Compound  Case  Functional  Remark  Result
aqueous reaction H4F2N2Si2 (SMILES F[Si]1(F)N[SiH2]N1) + H3PO4 → SiF2(NHSiH2NH2)(OP(O)(OH)2)  solutes in molecular (undissociated) form, 1 M in pure water, implicit solvation only  DLPNO-CCSD(T)/CBS//B3LYP-D4 plus ωB97M-V/SMD solvation  checked against only a few measurements  ΔG of reaction (25 °C) -113.4 kJ/mol
aq. reaction producing Si(OH)₄ + PH₃ from H₂O + Si(OH)₃(PH₂)  solutes in molecular (undissociated) form, 1 M in pure water, implicit solvation only  ωB97M-V/SMD//B3LYP-D4  checked against only a few measurements  ΔG of reaction (25 °C) -97.9 kJ/mol; electronic reaction energy -84.2 kJ/mol
aq. reaction producing H₂O + Si(OH)₃(OSiH₂PH₂) from H₂O₂ + Si(OH)₃(SiH₂PH₂)  solutes in molecular (undissociated) form, 1 M in pure water, implicit solvation only  r²SCAN-D4/SMD//B3LYP-D4  checked against only a few measurements  ΔG of reaction (25 °C) -538.7 kJ/mol
aqueous reaction H2O2 + [Si(OH)3(OB(OH)3)]⁻ → Si(OH)3(OOH) + [B(OH)4]⁻  solutes in molecular (undissociated) form, 1 M in pure water, implicit solvation only  PBE0-D3(BJ)/SMD//B3LYP-D4  checked against only a few measurements; continuum solvation is poor at so high a charge  ΔG of reaction (25 °C) 35.8 kJ/mol